formula & symmetry & case & theory & remark & formation energy [eV] \\
\hline
Ru₂NbZr & P4/mmm, no. 123 & neutral ruthenium-on-zirconium antisite defect (RuZr), 32-atom cell, from the pure elements & r2SCAN & - & 0.8 \\
Ca₂H₃Br & P-3m1, no. 164 & neutral missing calcium atom (VCa), 54-atom cell, from the pure elements & MACE-MPA-0 (machine-learned potential) & doubtful: the cell, or its vacuum, may be too small for this result & 3.4 \\
CuAg₆ & R-3, no. 148 & neutral copper-on-silver antisite defect (CuAg), 28-atom cell, Cu-rich & r2SCAN & - & 0.4 \\
Al₅Ni₂PtCo₂ & P4mm, no. 99 & neutral platinum-on-aluminum antisite defect (PtAl) (next to 5 Al, 4 Ni and 4 Pt), 40-atom cell, from the pure elements & r2SCAN & doubtful & 0.8 \\
Cs2AgIrCl6 & Fm-3m & neutral Cu interstitial, 30-atom cell, from the pure elements & r2SCAN & doubtful: it includes the strain energy of another functional's geometry & 2.1 \\
Ga₄Au₃IrLa₂ & P-4m2, no. 115 & neutral missing gallium atom (VGa) (site 1 of 3), 30-atom cell, from the pure elements & r2SCAN & - & 1.4 \\
Ti3Cu2O & P4132 & neutral O interstitial, 24-atom cell, from the pure elements & r2SCAN & - & -3.3 \\
GaIr₂Mg₂ & P4/mbm, no. 127 & neutral gallium-on-magnesium antisite defect (GaMg), 40-atom cell, from the pure elements & HSE06 & doubtful: it includes the strain energy of another functional's geometry & 0.4 \\
Mg3AuAg2 & P-3m1 & neutral Ag vacancy (site 1 of 3), 36-atom cell, from the pure elements & MS-B86bl & doubtful: it includes the strain energy of another functional's geometry & 0.5 \\
PdRh₄Sr₂Sb₃ & P-4m2, no. 115 & neutral missing strontium atom (VSr), 30-atom cell, from the pure elements & r2SCAN & - & 3.6 \\
AlMoWTi & F-43m, no. 216 & neutral missing aluminum atom (VAl), 32-atom cell, from the pure elements & PBEsol & - & 1.8 \\
Hg₃Tl₂Se₄ & C2/c, no. 15 & neutral mercury-on-thallium antisite defect (HgTl), 36-atom cell, from the pure elements & PBEsol & - & 1.1 \\
Ag₂Au₁₀La & P-1, no. 2 & neutral lanthanum self-interstitial (Laᵢ), 26-atom cell, from the pure elements & WC & doubtful: it includes the strain energy of another functional's geometry & 1.6 \\
Y₃GeTe₂ & P-3m1, no. 164 & neutral boron in an interstitial position (Bᵢ), 24-atom cell, from the pure elements & vdW-DF3-opt2 & doubtful: it includes the strain energy of another functional's geometry & 2.6 \\
CaRhAsF & P4/nmm & neutral Ca vacancy, 32-atom cell, from the pure elements & r2SCAN & doubtful & 2.9 \\
TiHf2NbC4 & P2/m & neutral H interstitial, 32-atom cell, from the pure elements & HSE06 & doubtful: it includes the strain energy of another functional's geometry & 1.3 \\
Ga₉ZrSc₂ & P4/mmm, no. 123 & neutral oxygen in an interstitial position (Oᵢ), 24-atom cell, from the pure elements & r2SCAN & - & -1.9 \\
Zn₄Cd₂MgO₇ & Cm, no. 8 & neutral missing oxygen atom (VO) (site 5 of 7), 42-atom cell, from the pure elements & r2SCAN & - & 4.0 \\
Zn₃MgS₂Te₂ & Pm, no. 6 & neutral missing tellurium atom (VTe) (next to 1 Mg and 3 Zn), 32-atom cell, from the pure elements & HSE06 & doubtful: it includes the strain energy of another functional's geometry & 2.7 \\
GaNi₂Pt & I-4m2, no. 119 & neutral gallium-on-platinum antisite defect (GaPt), 32-atom cell, from the pure elements & PBEsol & - & -0.1 \\
Zn2In2S5 & - & neutral In vacancy (4-fold site) in a sheet, 36-atom cell, from the pure elements & r2SCAN & - & 2.0 \\
Sr2AuGe3 & Fmmm & neutral Sr vacancy (next to 4 Au and 8 Ge), 24-atom cell, from the pure elements & HSE06 & doubtful: it includes the strain energy of another functional's geometry & 3.3 \\
Pb₈S₄Se₃Te & P-1, no. 2 & neutral missing lead atom (VPb) (site 2 of 4), 32-atom cell, from the pure elements & MACE-MPA-0 (machine-learned potential) & - & 1.3 \\
WTa₂HfSi₂ & Fmm2, no. 42 & neutral silicon-on-tantalum antisite defect (SiTa), 36-atom cell, from the pure elements & TM & doubtful: it includes the strain energy of another functional's geometry & 1.8 \\